DFT results

Task: estimate the r²SCAN result for ReZrSi in P31m, no. 157.
Answer: near-Fermi-level density of states (DOS, window half-width ≈ 0.4 eV) 0.249 states/eV per atom